Computed values

Within r²SCAN, substitutional aluminum on the boron site (AlB) in h-boron nitride (P6<sub>3</sub>/mmc) (at the measured lattice, charge 0, atom: B with 3 N at 1.43 to 1.50 Å, 2.7 Å from the defect) is found to have a net Bader charge on B in the ground state of 2.21 e and a B Bader charge variation ΔQ with respect to the perfect lattice of -0.01 e.